DFT results

Compound  Symmetry  Case  Theory  Remark  net spin magnetization integrated over the cell [μ_B]  Largest on-site spin moment [μ_B]
NaSrBO3  P21/c  Pb substituting for Na, 1 in 8  DFT (PBEsol)  -  1  0.139
germanium(IV) sulfide (GeS2)  I-42d, tetragonal  Au-on-Ge substitution (Au_{Ge}), 1 out of 10  r2SCAN meta-GGA  -  0.999  0.117
KNaTeBr6  P312, trigonal  neutral Li interstitial (Li_{i}), supercell of 27 atoms  DFT-LDA  doubtful  0.000  0.000
SnZrBr6  C2/m, monoclinic  In-on-Sn substitution (In_{Sn}), 1 out of 4  r2SCAN+rVV10  -  1  0.305
FeSi2  Cmce  Be substituting for Si (site 1 of 2), 3.12% Be  r2SCAN+rVV10  doubtful: the moment doesn't fit the electron count, so bands are partly filled on this k-mesh  1.506  1.227
Rb3NbSe3Te  R3m  neutral Nb-on-Te antisite, 32-atom cell  MS2  -  5  3.155
minium (lead tetroxide)  -  Sr-on-Pb substitution (Sr_{Pb}) (6-fold site), 1 out of 12  r2SCAN meta-GGA  doubtful: the moment doesn't fit the electron count, so bands are partly filled on this k-mesh  1.659  0.145
AgAlTe2  I-42d  Ti substituting for Al, 25% Ti  DFT (PBEsol)  -  1  0.855
Ti2Pd2InSb  Fdd2, orthorhombic  neutral Pd-on-In antisite defect (Pd_{In}), supercell of 24 atoms  r2SCAN meta-GGA  doubtful: the moment doesn't fit the electron count, so bands are partly filled on this k-mesh  0.670  0.233
MnFe2Al  I4/mmm, tetragonal  Au-on-Fe substitution (Au_{Fe}), 1 out of 16  mBEEF  doubtful: the moment doesn't fit the electron count, so bands are partly filled on this k-mesh  1.311  2.806
petedunnite (CaZnSi2O6)  C2/c, monoclinic  Ga-on-Si substitution (Ga_{Si}), 1 out of 8  r2SCAN meta-GGA  -  1  0.373
BiGaO3  P21/c, monoclinic  Mg-on-Ga substitution (Mg_{Ga}), 1 out of 8  r2SCAN meta-GGA  -  1  0.203